crystal & symmetry & functional & remark & energy of mixing from BaLaCuS2Se and BaLaCuS2Te in the Cmcm structure [meV/atom] \\
\hline
Ba2La2Cu2S4TeSe & Amm2 & PET-MAD-S 1.6 (machine-learned potential) & doubtful: the cell and its end members may not have kept one structure & 4.874 \\